According to harmonic transition-state theory on RPBE//rev-vdW-DF2, MoOCl₄* → MoOCl₃* + Cl* on Mo(110) already carrying 6.2 × 10¹⁴ O adatoms/cm² (simulation cell of 1.12 nm² in the surface plane) (remark: no saddle, as the path falls straight to the products; may be too fast, as any rise to the separated fragments isn't counted) has a log10 of the reactive sticking coefficient at 300 °C, neglecting site blocking by the layer of 0.0.